Formula, Symmetry, Theory, Remark, Mixing enthalpy with respect to R3c LiNbO3 and R3c KNbO3 [meV per atom]
potassium lithium niobium oxide (KLiNb2O6), "R3, No. 146", LDA, doubtful: it includes the strain energy of another functional's geometry, 57.74